An O atom (bonded to 3 In; 2.66 Å from the defect) at interstitial H (charge +1; as a hydroxyl; nearest metals Zn at 2.4 Å, In at 2.5 Å, Zn at 2.5 Å, In at 2.6 Å and In at 2.6 Å) in amorphous In-Ga-Zn oxide (In:Ga:Zn = 4:2:3) was studied in DFT-r2SCAN (remark: not checked against measurements; a learned potential made the glass; without the cell's charged background, about 0.2 eV higher per unit of positive charge; with the core hole its sign may differ), where its initial-state O 1s binding-energy shift (relative to its element's mean in the defect-free film) equals -0.17 eV and its initial-state O 1s binding-energy shift (relative to the same atom without the defect) equals 0.20 eV.
An O atom (neighbours Ga at 1.90 Å (which has 4 O), In at 2.12 Å (5 O), In at 2.29 Å (6 O), In at 2.32 Å (5 O)) in amorphous In-Ga-Zn-O (In:Ga:Zn = 2:1:1) (quenched sample no. 5, free of defects) was studied in DFT-r2SCAN (remark: not checked against measurements; a learned potential made the glass), where its initial-state O 1s binding-energy shift (relative to its element's mean in the defect-free film) equals 0.43 eV.